Calculated properties

Q: What does HSE06 on r2SCAN geometries give for an O atom (bonded to 1 In, 2 Ga and 1 Zn at 1.83 to 2.31 Å) in amorphous-phase InGaZnO₄ (quenched sample no. 8, free of defects) (remark: such values missed their lab check; a learned potential made the glass)?
A: The quadrupole coupling C_Q of ¹⁷O is -2.11 MHz.